compound, space group, system, functional, remark, result
monoclinic O₂Zr, -, "Ca replacing Zr neighboring Si replacing Zr, charge -1, spin 1/2, about C1 symmetry, nucleus: Ca with 7 O at 2.19 to 2.61 Å, part of the defect, 4.69 Å from the atom with the most spin", PBEsol on HSE06 geometries, this charge is never the stable one, quadrupole coupling constant e²qQ/h of ⁴³Ca -5.04 MHz; net spin within the atom's Voronoi cell 0.007 electrons
monoclinic HfO2, P21/c, "Ca on Hf's site next to W on Hf's site, charge -2, spin 1, about C1 symmetry, nucleus: Ca with 7 O at 2.20 to 2.42 Å, part of the defect, 3.29 Å from the atom with the most spin", DD-PBE0 on HSE06 geometries, -, quadrupole coupling constant e²qQ/h of ⁴³Ca -1.87 MHz; net spin within the atom's Voronoi cell 0.001 electrons
β-Ga₂O₃, "C2/m, #12", "Ca replacing Ga neighboring F replacing O, charge +1, spin 1/2, on the O site with 3 Ga at a mean 1.91 Å and the Ga site with 6 O at a mean 2.00 Å, about C1 symmetry, nucleus: Ca with 5 O at 2.13 to 2.31 Å and 1 F at 2.24 Å, part of the defect, 2.31 Å from the atom with the most spin", HSE06, -, quadrupole coupling constant e²qQ/h of ⁴³Ca 4.47 MHz; EFG asymmetry parameter η 0.62; net spin within the atom's Voronoi cell -0.001 electrons; l = 0 projected spin population in the atom's PAW sphere -0.001 electrons; d-orbital spin population in the atom's PAW sphere -0.001 electrons